Sb substituting for Si at the coincidence interface of Si-terminated NiSi2(111) with Ti-terminated TiN(111), one solute atom per 0.88 nm², matched at 7:12 surface cells, rotated by 10.9°, TiN strained by -2.8% and -2.8% by DFT (r2SCAN) (remark: not checked against measurements; an idealized interface, with no sites tried inside the TiN; the conductor would break within itself first) -> free-surface segregation energy from a substitutional site in bulk NiSi2 (negative if bound) (solute on the NiSi2 fracture surface) -2.53 eV